DFT results

r2SCAN run on ZnPdBaSb2 in Cmme, orthorhombic, Pb_Sb (4-fold site), 1 in 12 finished: DOS within ~0.4 eV of EF = 0.270 states/eV per atom
r²SCAN+rVV10 run on Al5CoNb in P4/mmm, tetragonal, neutral V_Co, 28-atom cell finished: DOS within ~0.4 eV of EF = 0.469 states/eV per atom
r2SCAN run on Al3Cu2 in P-3m1, trigonal, Sb_Al (6-fold site), 1 in 18 finished: DOS within ~0.4 eV of EF = 0.247 states/eV per atom
PBEsol run on NiAl3 in Pnma, As substituting for Al (3-fold site), 1 in 24 finished: DOS within ~0.4 eV of EF = 0.292 states/eV per atom
MVS run on SnZrSe4, Ga_Sn in a sheet, 25% Ga finished: DOS within ~0.4 eV of EF = 0.370 states/eV per atom
r2SCAN run on Al2CoFe4 in R-3m, rhombohedral, Pb_Al, 1 in 8 finished: DOS within ~0.4 eV of EF = 0.640 states/eV per atom, spin polarization P close to the Fermi level = -37.17 %, net magnetic moment of the simulation cell (spin only) = 40.8 μB, largest local spin magnetic moment μ_spin = 2.595 μB
r2SCAN run on ordered CaGa2.5Al1.5 in P-4m2, tetragonal, neutral V_Ca, 30-atom cell finished: DOS within ~0.4 eV of EF = 0.246 states/eV per atom
PBEsol run on Mo8W in I4/mmm, tetragonal, neutral W_Mo (next to 6 Mo and 2 W), 27-atom cell finished: DOS within ~0.4 eV of EF = 0.626 states/eV per atom
HSE06 run on NbW4AlN6 in P3m1, neutral N vacancy (site 2 of 6), 48-atom cell finished: DOS within ~0.4 eV of EF = 0.409 states/eV per atom
HSE06 run on Al2Cu3Ti in P63/mmc, hexagonal, Zn_Al, 1 in 12 finished: DOS within ~0.4 eV of EF = 0.373 states/eV per atom
r²SCAN-L run on PdTi6Sb in Pm-3, cubic, Mg_Ti, 8.33% Mg finished: DOS within ~0.4 eV of EF = 1.153 states/eV per atom
vdW-DF3-opt2 run on Sn2AgAu3In2Bi2 in P3m1 finished: DOS within ~0.4 eV of EF = 0.424 states/eV per atom
PBEsol run on Hf3TaAl2C2 in P3m1, Zr substituting for Hf (site 2 of 3), 1 in 12 finished: DOS within ~0.4 eV of EF = 0.335 states/eV per atom
PBEsol run on Ga9Ni2Sr in P6/mmm, hexagonal, Cd_Ga (2-fold site), 1 in 18 finished: DOS within ~0.4 eV of EF = 0.344 states/eV per atom
HSE06 run on Nb14RuPt in Cmmm, neutral Nb vacancy (site 2 of 6), 32-atom cell finished: DOS within ~0.4 eV of EF = 0.727 states/eV per atom
optB88-vdW run on Al2AuTi in P4/mmm, tetragonal, neutral V_Al, 32-atom cell finished: DOS within ~0.4 eV of EF = 0.554 states/eV per atom
r2SCAN run on Sr2Cu4GaSn3 in P-4m2, neutral Cu vacancy (site 1 of 3), 30-atom cell finished: DOS within ~0.4 eV of EF = 0.428 states/eV per atom
GAM run on NbYSi in P4/nmm, tetragonal, Sc_Nb, 1 in 8 finished: DOS within ~0.4 eV of EF = 0.806 states/eV per atom
r2SCAN run on RuCo4InGa2 in I4/mmm finished: DOS within ~0.4 eV of EF = 0.739 states/eV per atom, spin polarization P close to the Fermi level = -18.54 %, largest local spin magnetic moment μ_spin = 1.396 μB
r²SCAN+D3(BJ)-ATM run on In2Ti6N in P-3m1, trigonal finished: DOS within ~0.4 eV of EF = 1.017 states/eV per atom
HSE12s run on Ta5Si3 in Fmmm, orthorhombic, Sn_Si (site 1 of 3), 1 in 12 finished: DOS within ~0.4 eV of EF = 0.294 states/eV per atom
HISS run on Ga3Zn4Ca2Si in P-4m2, tetragonal, In_Zn (site 3 of 3), 1 in 12 finished: DOS within ~0.4 eV of EF = 0.238 states/eV per atom
HSE06 run on TaNbW14 in Cmmm, neutral Ta-on-W antisite (site 2 of 6), 32-atom cell finished: DOS within ~0.4 eV of EF = 0.296 states/eV per atom
HSE06 run on CuZrGe in I4/mmm, tetragonal, Ga_Ge, 25% Ga finished: DOS within ~0.4 eV of EF = 0.342 states/eV per atom